Simulation summary

MgTaO(PO4)F2 [Cmce] was studied in r²SCAN, of the electrons alone, at long wavelengths, where its refractive index (RI) equals 1.724 and its optical birefringence equals 0.302.
Within r²SCAN, YCoNiP2 [I-4m2] is found to have a net magnetization of 0.00 μB per atom.
Within a calculation of masses (PBEsol's bands fitted to HSE06's, with spin-orbit coupling), RbHg2AsBr2 [P-4m2] (carriers: electrons) is found to have a minimum vertical separation between the two lowest conduction bands near the CBM (HSE06) of 2.25 eV and a minimum direct CB1–CB2 splitting near the CBM (HSE06, up to 5 eV) of 2.25 eV.
Within r²SCAN, RbGaO2 [I-42d] (remark: without LO-TO splitting) is found to have a highest-frequency Γ mode without LO–TO splitting of 797 cm⁻¹.
KAs3O4Cl2 [P1] was studied in r²SCAN+rVV10, where its volume per atom equals 18.2 Å3/atom.
Within r²SCAN, of the electrons alone, at long wavelengths, AgInGeS4 [I-4] is found to have a refractive index (RI) of 2.463 and an optical birefringence of 0.020.
KSnC3Sb [P-3m1] was studied in r²SCAN+rVV10, where its heat of formation equals -0.17 eV atom⁻¹.
Within r²SCAN, LiMgPdSi [F-43m] is found to have a heat of formation of -0.45 eV atom⁻¹.
SbBO3 [P2_1/c] was studied in r²SCAN, where its volume per atom equals 14.4 Å3/atom.
LaBiO2Se [P4/mmm] was studied in r²SCAN+rVV10, where its heat of formation equals -2.25 eV atom⁻¹.
CaCN2 [R-3m] was studied in HSE06, where its calculated direct gap Eg^dir equals 5.64 eV.
ThHf2 [P6/mmm] was studied in r²SCAN, where its volume per atom equals 26.2 Å3/atom.
Within r²SCAN, LiMoP [F-43m] is found to have a heat of formation of -0.27 eV atom⁻¹.
MgPt2Zn [I4/mmm] was studied in phonons alone in PBEsol, at 300 K, where its electron mean free path at 300 K equals 34.2 nm.
CsCuF4 [P4/mmm] (no spin) was studied in r²SCAN+rVV10, where its volume per atom equals 15.3 Å3/atom.
Within r²SCAN, Li4Ba2AlP [Pmm2] is found to have a D_calc of 2.92 g/cm^3, an energy relative to competing phases of 67 meV/atom, an E_coh per atom of 2.58 eV atom⁻¹ and a DOS at EF of 0.21 per eV per atom.
Within PBEsol, antiperovskite Ni3CdN is found to have an ω_log of 10.1 meV, an intrinsic London penetration depth of 83 nm, a ξ0 (clean limit) of 29 nm, a relative spread of the superconducting gap Δk across the Fermi surface of 120 % and a λ × mean-squared phonon energy of 406 meV².
In experiments on Cu2ZnSiTe4 (I-42m), the density is 5.77 g/cm³ (stannite, 300 K, X-ray). stannite Cu2ZnSiTe4 [I-42m] was studied in r²SCAN, where its D_calc equals 5.71 g/cm^3, its energy relative to competing phases equals 8 meV/atom and its E_coh per atom equals 3.11 eV atom⁻¹.
Within r²SCAN+U, Li2CoRhO4 [Pmc21] is found to have a D_calc of 5.31 g/cm^3 and an energy relative to competing phases of 51 meV/atom.
Li2Ba4Cd3P6 [Cmcm] was studied in r²SCAN, where its lowest direct bandgap of the r²SCAN bands used as model input equals 0.80 eV.
Within r²SCAN, Li4(O2)F3 [C2/m] is found to have a heat of formation of -2.39 eV atom⁻¹.
Within r²SCAN, Mg2CuZn3 [P6_3/mmc] is found to have a calculated energy gap of 0.00 eV.
Within r²SCAN, the (110) surface of Li2CdGe [F-43m] is found to have a specific surface energy of 0.61 J m-2.
Dy3Sc2S6 [C2/m] was studied in r²SCAN, from the optical spectrum, where its intraband plasma frequency equals 4.28 eV.
Within r²SCAN+rVV10, maslovite (BiPtTe) is found to have a solar absorptance of a flat surface of 45 %, a −ε′/ε″ (250 nm) of 0.44 and an intermediate-to-maximum principal plasma frequency ratio of 1.
Within r²SCAN, KCo2P2 [I4/mmm] is found to have a minimum over directions of the r2SCAN phonon-limited resistivity ρ at 300 K of 12.13 μΩ cm, a resistivity anisotropy ρ_max/ρ_min (r2SCAN) of 18.52, a phonon-limited electrical resistivity at 77 K from the Ziman formula of 1.79 μΩ cm, a r2SCAN phonon-limited TCR at 300 K of 0.40 % per K, a Drude relaxation time at 300 K (r2SCAN) of 25.0 fs and an unscreened plasma frequency ωp from the r²SCAN functional of 3.32 eV.
Within r²SCAN, In4Sn [R3m] (wavelength: 633, thickness: 10) is found to have a lowest principal plasma energy of 8.21 eV, an intermediate-to-maximum principal plasma frequency ratio of 1, a power reflection coefficient at 633 nm of 88 %, a −ε′/ε″ (633 nm) of 2.01, a L* colour parameter of 96 and an a* of -1.
Within r²SCAN, Na2NbSbO6 [P21/c] is found to have a calculated energy gap of 3.31 eV.
GaSeBr [Pmn2_1] was studied in a calculation of effective masses (r²SCAN on HSE06+D3's structure, without spin-orbit coupling), where its smallest principal effective mass of holes equals 0.50 m0, its splitting between the top two valence bands at the VBM equals 0.18 eV, its closest approach in energy of the next band to the lowest conduction band in the vicinity of the CBM equals 0.50 eV and its minimum splitting between the top two valence bands near the VBM equals 0.13 eV.
Within Boltzmann equation in PET-MAD (on a structure that the potential relaxed and DFT didn't), MgGeP2O8 [C2/m] (temperature: 300) is found to have a phonon MFP at 50% of cumulative κL at 300 K from the Boltzmann transport equation with an MLIP of 25.3 nm.
Within r²SCAN, Mg4RhPd3 [Im-3m] is found to have an intrinsic resistivity at 300 K of 5.0 μΩ cm.
Within r²SCAN+rVV10, Be2B3P7O24 [P2] (remark: without LO-TO splitting) is found to have a highest-frequency Γ mode without LO–TO splitting of 1314 cm⁻¹.